- AlAu$_2$Ca (P6$_3$/mmc), nickel replacing gold, 6.25% Ni substitution: DFT-HSE06 density of states within about 0.4 eV of the Fermi level 0.321 states/eV per atom
- AgAu$_4$In (C2): BLYP density of states within about 0.4 eV of the Fermi level 0.299 states/eV per atom
- Mn2Ni5Ge (Pbam): DFT-PBEsol density of states within about 0.4 eV of the Fermi level 0.604 states/eV per atom, spin polarisation near the Fermi level -15.56 %, largest spin moment on one atom 3.318 μB
- Cs2NbI6 (Fm-3m): DFT (LDA) density of states within about 0.4 eV of the Fermi level 0.680 states/eV per atom